| Formula | Symmetry | System | Method | Remark | Result |
|---|---|---|---|---|---|
| L1₂-ordered Pt₃Ag | - | Ir-for-Pt substitution, 1 in 24 | r2SCAN meta-GGA | - | electronic density of states near the Fermi level (within about 0.4 eV) 0.801 states/eV per atom |
| Mn₃Co₄Ni₅ | Amm2 | neutral Mn-on-Co antisite defect (next to 2 Co, 4 Mn and 6 Ni), 24-atom cell | DFT (PBEsol) | doubtful | electronic density of states near the Fermi level (within about 0.4 eV) 1.291 states/eV per atom; spin polarization near the Fermi level 25.70 %; net spin magnetic moment per cell 20.61 μ_B; max. atomic spin moment ms 2.567 μ_B |
| ScTi2Ir9 | P4/mmm | - | r2SCAN meta-GGA | - | electronic density of states near the Fermi level (within about 0.4 eV) 0.808 states/eV per atom |
| Y₂ScTe₂ | P4/mbm | Ti-for-Y substitution, 1 in 12 | DFT (PBEsol) | - | electronic density of states near the Fermi level (within about 0.4 eV) 0.935 states/eV per atom |
| Hf₃Cu₆Ga₅ | C2/m | neutral Hf monovacancy (12-fold site), 28-atom cell | HSE06 hybrid DFT | - | electronic density of states near the Fermi level (within about 0.4 eV) 0.341 states/eV per atom |
| MoAs | P3m1 | - | HISS | - | electronic density of states near the Fermi level (within about 0.4 eV) 0.340 states/eV per atom |
| ScPdNiSi₃ | C2/m | In-for-Pd substitution, 1 in 8 | r2SCAN+SOC | - | electronic density of states near the Fermi level (within about 0.4 eV) 0.348 states/eV per atom |
| SrAg₄Zn | P6̄m2 | Pd-for-Ag substitution (8-fold site), 1 in 24 | r2SCAN-L | - | electronic density of states near the Fermi level (within about 0.4 eV) 0.406 states/eV per atom |
| NiSi (nickel monosilicide) | Pmmn | In-for-Si substitution, 1 in 16 | HSE06 hybrid DFT | - | electronic density of states near the Fermi level (within about 0.4 eV) 0.195 states/eV per atom |
| Hf₄FeIr₃ | I4/mmm | neutral Ir monovacancy (8-fold site), 32-atom cell | r2SCAN meta-GGA | - | electronic density of states near the Fermi level (within about 0.4 eV) 0.547 states/eV per atom; spin polarization near the Fermi level 25.57 %; max. atomic spin moment ms 1.968 μ_B |
| half-Heusler MgNiSb | F-43m | Cd substituting for Mg, 1 in 8 | r2SCAN meta-GGA | - | electronic density of states near the Fermi level (within about 0.4 eV) 0.459 states/eV per atom |
| TiCu₃Zn₄ | P4/mmm | Mn-for-Cu substitution (site 2 of 3), 1 in 12 | HISS | - | electronic density of states near the Fermi level (within about 0.4 eV) 0.311 states/eV per atom |